Calculated properties

According to PBEsol on rescaled r2SCAN geometries, the Ru_Al–F_Al pair (with F off-center) in cubic Al [#225] (3.44 Å pair in a 108-site cell, parent sites 4.88 Å apart, 2 host atoms common to both first shells, F–Al coordination number 3) (remark: the same calculation in r2SCAN missed its lab check on indium's pairs in Cu and Ag; may include binding to the vacancy beside F; may not be converged with the k-mesh) has a binding energy Eb (positive values indicate an attractive interaction) of 0.094 eV.